{"formula": "Cu2 Lu1 Si1", "sg": "Cmcm", "case": "(100) in-plane biaxial strain of +1%", "xc": "r2SCAN", "longest Lu–neighbour distance in the first coordination sphere [Å]": 3.138, "strain perpendicular to the (100) plane [%]": -0.810}
{"formula": "Cd1 Hg2 S5 Zn2", "sg": "R3m", "xc": "PET-OMAD-S (machine-learned potential)", "polycrystalline shear modulus in the Voigt-Reuss-Hill approximation [GPa]": 20.13, "Young's modulus E in the Hill approximation [GPa]": 54.61, "elastic stiffness c11 [GPa]": 86.02, "elastic stiffness c12 [GPa]": 49.04, "elastic stiffness c13 [GPa]": 46.52, "elastic stiffness c33 [GPa]": 118.5}
{"formula": "Nb₇Co₆ μ phase", "case": "at a pressure of 4 GPa", "xc": "PBEsol", "N(E) within ~0.4 eV of E_F [states/eV per atom]": 1.046}
{"formula": "rock salt CdO", "case": "lattice parameters set to CaO values", "xc": "optPBE-vdW", "N(E) within ~0.2 eV of E_F [states/eV per atom]": 0.300, "average v_F [10⁵ m/s]": 2.081, "polycrystalline shear modulus in the Voigt-Reuss-Hill approximation [GPa]": 41.91, "Young's modulus E in the Hill approximation [GPa]": 111.5, "elastic stiffness c11 [GPa]": 157.2, "elastic stiffness c12 [GPa]": 85.61}
{"formula": "Bi1 C1 Hf2", "sg": "P6₃/mmc", "xc": "r2SCAN", "N(E) within ~0.2 eV of E_F [states/eV per atom]": 0.414, "polycrystalline shear modulus in the Voigt-Reuss-Hill approximation [GPa]": 57.55, "Young's modulus E in the Hill approximation [GPa]": 151.4, "elastic stiffness c11 [GPa]": 199.7, "elastic stiffness c12 [GPa]": 129.9, "elastic stiffness c13 [GPa]": 83.52}
{"formula": "C3 N3 V2 W4", "sg": "P3m1", "case": "lattice parameters set to Nb₂W₄C₃N₃ values", "xc": "PET-OMat-S (machine-learned potential)", "polycrystalline shear modulus in the Voigt-Reuss-Hill approximation [GPa]": 166.8, "Young's modulus E in the Hill approximation [GPa]": 409.7, "elastic stiffness c11 [GPa]": 509.6, "elastic stiffness c12 [GPa]": 128.4, "elastic stiffness c13 [GPa]": 98.86, "elastic stiffness c33 [GPa]": 592.1}
{"formula": "Ge1 Li2 O3", "sg": "Cc", "xc": "SevenNet-l3i5 (machine-learned potential)", "formation energy from the elements [eV atom⁻¹]": -1.95}
{"formula": "Ag2 Cd1 S2 Se2 Si1", "sg": "C2", "xc": "r2SCANh", "strong-absorption onset (α = 10 μm⁻¹) [eV]": 3.232, "reflectivity at 589 nm [%]": 20.71, "optical constant n at 589 nm": 2.664, "k at 589 nm": 0.120, "optical constant n at 193 nm": 2.148, "k at 193 nm": 1.483}
{"formula": "C4 Nb1 W3", "sg": "Fmm2", "xc": "PBEsol", "N(E) within ~0.2 eV of E_F [states/eV per atom]": 0.355}
{"formula": "Ge5 Mg2 O8 Zn1", "sg": "P4mm", "case": "at a pressure of 1 GPa", "xc": "r2SCAN+rVV10", "median photon energy hν for optical transitions [eV]": 5.601}
{"formula": "Mg2NF", "sg": "I41/amd", "xc": "HSE06", "calculated direct gap E_g,dir [eV]": 3.707}
{"formula": "Ag1 Al1 Sc4 Se8", "sg": "P-42m", "xc": "HSE06", "average volume per atom [Å³/atom]": 29.5}